compound, system, theory, remark, log10[uptake rate on Ru(0001) / uptake rate on SiOCH] at 150 °C, log10[uptake rate on Ru(0001) / uptake rate on SiOCH] at 250 °C, log10[uptake rate on Ru(0001) / uptake rate on SiOCH] at 350 °C
"uncovered Ru(0001) compared with a SiOCH surrogate, methylated amorphous SiO2 carrying 2.8 Si-bound CH3 and 1.4 OH per nm²", "initial uptake of bis(2,4-dimethylpentadienyl)ruthenium after the inhibitor aniline (100 Pa; a layer with a one-molecule gap in each cell wherever it stays), P_prec = 10 Pa", transition-state theory on rev-vdW-DF2//r2SCAN+rVV10 (no better than guessing on published processes), "this method missed its lab check on sticking probabilities; first steps on ideal surfaces, not a film's selectivity; one patch of a glass that a learned potential made; the slab may have a lower form; this approach missed its lab check on selectivity; uptake on Ru(0001) may be too high; uptake on SiOCH is rough", 11.5, 10.2, 9.3